DFT results

compound & space group & functional & remark & formation energy from the elements [eV atom⁻¹] \\
\hline
Li$_{2}$SiSSe$_{2}$ & #36 & PET-OMAD-S (machine-learned potential) & - & -0.93 \\
Ca3CdO4 & Pm-3m & r2SCAN+D3(BJ) & - & -2.80 \\
InGaAl2N3As & Cm, no. 8 & r2SCAN+rVV10 & doubtful: it includes the strain energy of another functional's geometry & -0.69 \\
WSi2C3 & P63mc & HSE06 hybrid DFT & - & 0.14 \\
NaAlHf$_{2}$O$_{6}$ & #146 & r2SCAN+rVV10 & - & -3.37 \\
ZrCuIn5 & P4/mmm & mBEEF & doubtful: it includes the strain energy of another functional's geometry & -0.16 \\
In$_{4}$BAs$_{3}$Sb$_{2}$ & #8 & r2SCAN meta-GGA & - & -0.08 \\
Ba$_{2}$ScTaO$_{6}$ & #123 & r2SCAN meta-GGA & - & -3.51 \\